DFT results

With r²SCAN, we obtain for Ca4Hf4O11 [Pm] a cell volume per atom of 13.4 Å³/atom.
With r²SCAN, we obtain for the cubic FeCo3 (111) surface [Pm-3m, No. 221] a specific surface energy of 2.53 J/m².
With r²SCAN, we obtain for hexagonal Gd2Fe2Br [P63/mmc, No. 194] (remark: the magnetic order is undecided) a max. atomic moment of 7.29 Bohr magnetons, a μ_0M_s of 1.30 T, a spin polarization ratio at the Fermi energy (absolute value) of 17 % and an E(lowest non-FM order) − E(FM) of -135 meV per magnetic atom.
With r²SCAN, we obtain for the (10-10) surface of Y3CuSiS7 [P63] a specific surface energy of 0.67 J/m².